Simulation summary

formula	symmetry	system	theory	result
Cd	-	(001)-oriented film, around 11 angstroms thick, outermost cadmium swapped out for manganese	optB86b-vdW	density of states within about 0.2 eV of the Fermi level 0.821 states/eV per atom; spin polarisation near the Fermi level -66.00 %; largest spin moment on one atom 3.883 μB
MoPBr	R3m	two-dimensional structure, 4L	r²SCAN	density of states within about 0.2 eV of the Fermi level 0.346 states/eV per atom